{"formula": "PtTi₅", "sg": "Cmmm, No. 65", "xc": "LDA", "remark": "doubtful: it includes the strain energy of another functional's geometry", "E_f [eV atom⁻¹]": -0.4}